Computed values

Task: estimate the r2SCAN+rVV10 result for the band of the rock of CH3 bonded to C (mixed with the rock of CH2 bonded to two C; rock of CH2 bonded to C and Si; one mode per cell) at the reacting site after the step Si-H* + Si(nPr)(OMe)3 → Si-Si(nPr)(OMe)2* + MeOH on Si(100)-(2×1) with the dangling bond of each dimer atom saturated by H (simulation cell of 1.2 nm²) (remark: the product may have lower forms).
Answer: harm. freq. 794 1/cm

Q: What does DFT-PBEsol give for the band of the scissor of NH2 bonded to Ru and Si (one mode per cell) at the reacting site after the step Ru(chd)(CO)3 → Ru(chd)(CO)2* + CO (chd = 1,3-cyclohexadiene) on NH2/NH-terminated β-Si3N4(0001) (6.0 NH2 nm⁻², 6.0 NH nm⁻²) (simulation cell of 1.5 nm²) (remark: such values missed their lab check in r2SCAN+rVV10; the product may have lower forms)?
A: The harm. freq. is 1523 1/cm.

Q: What does DFT-PBEsol give for the band of the torsion of CH3 bonded to N (mixed with the antisymmetric Hf-N stretch of N bonded to two C and Hf; rock of CH3 bonded to N; one mode per cell) at the reacting site before the step O-H* + O-Hf(C5H5)(NMe2)2* → (O)2Hf(C5H5)(NMe2)* + HNMe2 (earlier: HfCp(NMe2)3 binds at O-H and loses NMe2 as HNMe2) on amorphous SiO2 surface with 4.1 OH groups per nm² (simulation cell of 1.5 nm²) (remark: such values missed their lab check in r2SCAN+rVV10; one small patch, and a learned potential made the glass)?
A: The harm. freq. is 315 1/cm.

Q: What does rev-vdW-DF2 give for the band of the umbrella of CH3 bonded to C (mixed with the bend of CH bonded to two C and Ru; C-C stretch of CH bonded to two C and Ru; one mode per cell) at the reacting site after the step O-H* + Ru(EtCp)(dmpd) → O-Ru(EtCp)* + Hdmpd (dmpd = 2,4-dimethylpentadienyl) on hydroxylated monoclinic HfO2(-111) with terminal and bridging OH densities of 2.3 and 2.3 nm⁻² respectively (simulation cell of 1.3 nm²) (remark: such values missed their lab check in r2SCAN+rVV10; the product may have lower forms)?
A: The harm. freq. is 1353 1/cm.

Q: What does rev-vdW-DF2 give for the band of the O-H stretch of hydrogen-bonded OH bonded to Ga and In (the lower in wavenumber of 2 such; one mode per cell) at the reacting site before the step O-SiH2(NEt2)* + H2O → O-SiH2(OH)* + HNEt2 (earlier: SiH2(NEt2)2 binds at O-H and loses NEt2 as HNEt2) on amorphous InGaZnO4 with 6.9 OH per nm² (1.2 nm² cell) (remark: such values missed their lab check in r2SCAN+rVV10; one small patch, and a learned potential made the glass)?
A: The harm. freq. is 3100 1/cm.